First-principles data

PET-OMat-S+D3(BJ) (machine-learned potential) predicts that ordered Cs0.375Na0.625Te [Cm, no. 8] (remark: doubtful: the cell and its end members may not have kept one structure) has a mixing energy relative to NaTe and CsTe in the Pbam structure of 63.74 meV atom⁻¹.